HfNbSe2Te2 in P-3m1, trigonal, on the lattice of HfTiSe2Te2 by DFT-LDA -> electronic density of states near the Fermi level (within about 0.2 eV) 0.618 states/eV per atom
trichromium silicide (Cr3Si) in Pm-3n, cubic, -1.2% biaxial strain in the (110) plane by rSCAN -> electronic density of states near the Fermi level (within about 0.2 eV) 0.648 states/eV per atom
Hf-Ti-Pd-Cu compound HfTiPdCu in P4mm, tetragonal by PET-OMat-S (machine-learned potential) -> Hill-averaged shear modulus G_H 61.11 GPa, E_VRH 159.0 GPa, elastic stiffness constant C11 184.7 GPa, elastic stiffness constant C12 110.3 GPa, elastic stiffness constant C13 103.1 GPa, elastic stiffness constant C33 195.2 GPa
Sr-Mg-In-Pd compound SrMg4InPd2 in Immm, orthorhombic by r²SCAN (remark: doubtful: the cell and its end members may not have kept one structure) -> mixing enthalpy with respect to Immm SrMg5Pd2 and Immm SrIn5Pd2 -13.44 meV per atom
CuAu-ordered GaAlAs2, -2.25% biaxial strain in the (100) plane by r²SCAN -> lowest optical-branch frequency at the BZ center (negative for an imaginary mode) 88.85 cm-1, average lattice thermal conductivity at 300 K 46.37 W/mK, basal-plane (⊥ c) lattice thermal conductivity at T = 300 K 48.35 W/mK, κ_L,c(300 K) 42.41 W/mK, isotopically pure lattice thermal conductivity κ_pure at 300 K, averaged over x, y and z 47.17 W/mK [experiment: unstrained Al0.5Ga0.5As (alloy, F-43m): thermal conductivity 11 W/(m K) (alloy)]
CaMoSe4 in I41/a by r²SCAN -> E_f -0.8 eV per atom
K2Na2SeTe in P4mm, tetragonal by DFT-LDA -> E_f -1.1 eV per atom
Ti-Mo-Ni compound Ti2MoNi in P4/mmm, tetragonal by HSE -> bulk modulus K 172 GPa
Ta-Cu-In compound TaCu2In in Fm-3m, cubic, +3% biaxial strain in the (110) plane by DFT-LDA -> electronic density of states near the Fermi level (within about 0.2 eV) 0.536 states/eV per atom, Fermi-surface average of v_F 3.149 10⁵ m/s
Hf-Ag-Cu compound Hf2AgCu in P4mm, tetragonal by PET-MAD-S 1.6 (machine-learned potential) -> cell volume per atom 18 A^3/atom
Ti-W-Ir compound Ti4WIr3 in I4/mmm, tetragonal by HISS -> electronic density of states near the Fermi level (within about 0.2 eV) 0.407 states/eV per atom
SrPbSn2O6 in R3 by r²SCAN -> effective mass of electrons 0.60 m_0
Cd4PbS4Se in R3m, rhombohedral by r²SCAN -> E_f -0.7 eV per atom
Ti-Ir compound Ti3Ir in Cmcm, orthorhombic by GGA-PBEsol -> intrinsic resistivity at 300 K 32 micro-ohm cm
Al2AsPSe8 in C2, monoclinic by r²SCAN+D3(BJ) (remark: doubtful: it relaxed to a cell whose proportions differ from the given one's by over 8%) -> hole effective mass (harmonic mean over directions) 0.826 m_0, Hill-averaged shear modulus G_H 8.98 GPa, E_VRH 22.99 GPa, VRH Poisson's ratio 0.280, longitudinal wave speed c_L in a polycrystal 2.689 km/s
fluorite-type lanthanum dihydride, +2% biaxial strain in the (110) plane by HISS -> electronic density of states near the Fermi level (within about 0.2 eV) 0.247 states/eV per atom, Fermi-surface average of v_F 6.574 10⁵ m/s, strain energy E_s 5.460 meV per atom, ⟨σ_∥⟩ (tension positive) 2.852 GPa
ScGaN2 (scandium gallium nitride) in R-3m, rhombohedral, +1% uniaxial strain along [0001] by PET-OMat-S+D3(BJ) (machine-learned potential) -> average lattice thermal conductivity at 300 K 9.811 W/mK, basal-plane (⊥ c) lattice thermal conductivity at T = 300 K 10.50 W/mK, κ_L,c(300 K) 8.428 W/mK, isotopically pure lattice thermal conductivity κ_pure at 300 K, averaged over x, y and z 9.856 W/mK
Na2CdSiSe4 in I-4, tetragonal by DD-RSH-CAM -> calculated lowest direct band-gap energy E_dir 3.802 eV
Sr2ZrTiO6 (strontium zirconium titanium oxide) in C2/m, monoclinic by r²SCAN -> lattice parameter a 9.801 angstrom, length of lattice vector b 5.670 angstrom, c-axis length 5.700 angstrom, ρ_calc 5.278 g/cm3, ⟨d_NN⟩ 2.093 angstrom, lattice parameter β (conventional cell) 125.4 degrees
Rb3NbSeTe3 in R3m, rhombohedral, -1.2% biaxial strain in the (0001) plane by GGA-PBEsol -> cell volume per atom 39 A^3/atom
LiSnAs (lithium tin arsenide) in R-3m, rhombohedral by BEEF-vdW -> E_f -0.4 eV per atom
ZrTiV2Si2 (zirconium titanium vanadium silicide) in P4mm, tetragonal, on the lattice of ZrTiTa2Si2 by r²SCAN -> ⟨d_NN⟩ 2.670 angstrom, mean distance d_avg of the 8 nearest atoms from the V site 2.645 angstrom
GeSi2 in I-4m2, tetragonal by HSE -> calculated lowest direct band-gap energy E_dir 1.190 eV
RbNiH (rubidium nickel hydride) in Cmcm, orthorhombic by GGA-PBEsol -> bulk modulus K 22 GPa